First-principles data

[PET-OMat-S (machine-learned potential)] NbCoO3 [R-3] (remark: not the ground state): lowest optical phonon at the zone centre (negative if imaginary) = 141.8 cm⁻¹